According to r2SCAN+rVV10, Cl2-adsorbed hydroxylated wurtzite ZnO(0001) slab with 5.6 bridging OH/nm² (molecularly adsorbed at 0.92 per nm²) (remark: partly dissociated, with a bond stretched by over 18%; the slab has an unscreened polarization field; at best metastable, as a reacted form is lower in r2SCAN+rVV10; a bond of the surface opens) has a shortest Cl(adsorbate)-O(surface) bond length of 1.94 angstrom and a largest-magnitude change in Cl-Cl bond length on adsorption (signed) of 0.388 angstrom.